We ran PBEsol on Li8Cu (space group I4/mmm) (+1% biaxial strain in the (100) plane) and found that its computed E_gap is 0.00 eV.
When tetragonal Ti4NiAg (space group No. 123) (biaxial ε∥ = +2%, (110) plane) is calculated with LDA, the computed E_gap is 0.00 eV.
We ran HSE06 on Al3B4Sb5As2 (space group Imm2) and found that its computed E_gap is 0.00 eV.
When trigonal PtTeSe (space group No. 164) is calculated with HSE06, the computed E_gap is 0.00 eV.
When MgBeSnPbAs4 (space group C2) is calculated with GW (G₀W₀@r2SCAN) (remark: doubtful), the computed E_gap is 0.47 eV.
We ran HSE06 on rhombohedral TiRhCoGe (space group No. 160) (under biaxial strain of +1.6% in the (0001) plane, other dimensions fixed) and found that its computed E_gap is 0.85 eV.
We ran PBEsol on In4SiO8 (space group C2/m) (at 16 GPa) (remark: doubtful: two programs disagree under PBEsol) and found that its computed E_gap is 1.46 eV.
We ran PBEsol on trigonal Sc9Al3O2 (space group No. 164) (uniaxial strain ∥ [11-20]: -3.6%) and found that its computed E_gap is 0.00 eV.